First-principles data

Crystal  Symmetry  Case  Functional  Result
Nb3Rh  Pm-3n  -  DFT (r2SCAN)  electronic density of states near the Fermi level (within about 0.4 eV) 0.821 states/eV per atom; VRH shear modulus G 94.44 GPa; isotropic Young's modulus in the Voigt–Reuss–Hill (VRH) scheme 247.1 GPa; C11 405.3 GPa; C12 119.5 GPa; C44 71.15 GPa
A15 Mo3Al  Pm-3n  In incorporated on the Al sublattice (In_Al), doped with 12.5% indium  r2SCAN+rVV10  electronic density of states near the Fermi level (within about 0.4 eV) 0.430 states/eV per atom
TiWMo2Si8  P4/mmm  neutral Ti vacancy (V_Ti), 48 atoms per supercell  hybrid DFT (HSE06)  electronic density of states near the Fermi level (within about 0.4 eV) 0.159 states/eV per atom
Y6AsSb5  C2/m  -  r2SCAN+SOC  electronic density of states near the Fermi level (within about 0.4 eV) 0.117 states/eV per atom
Y8ZnAl2  P-1  Lu incorporated on the Y sublattice (Lu_Y) (next to 2 Al, 10 Y and 1 Zn), site fraction 1/24  r2SCAN+SOC  electronic density of states near the Fermi level (within about 0.4 eV) 0.957 states/eV per atom
Ta2CN  Cmc2_1  S incorporated on the N sublattice (S_N), site fraction 1/8  r2SCAN-L  electronic density of states near the Fermi level (within about 0.4 eV) 0.500 states/eV per atom
sudovikovite (platinum(IV) selenide)  -  Na incorporated on the Pt sublattice (Na_Pt), site fraction 1/18  TASK  electronic density of states near the Fermi level (within about 0.4 eV) 0.187 states/eV per atom
BaCu2GaS4  I-42m  neutral Ga-on-S antisite, 32-atom cell  hybrid DFT (HSE06)  electronic density of states near the Fermi level (within about 0.4 eV) 0.230 states/eV per atom
SnSi5C2Ge4  P1  -  AM05  electronic density of states near the Fermi level (within about 0.4 eV) 0.189 states/eV per atom
Ti6Al2N  Fm-3m  neutral Al vacancy (V_Al), 36 atoms per supercell  DFT (r2SCAN)  electronic density of states near the Fermi level (within about 0.4 eV) 1.028 states/eV per atom
Rh3Ga5  P-1  -  r2SCAN+SOC  electronic density of states near the Fermi level (within about 0.4 eV) 0.265 states/eV per atom
Ca3CuN2O  P4/mmm  -  hybrid DFT (HSE06)  electronic density of states near the Fermi level (within about 0.4 eV) 0.366 states/eV per atom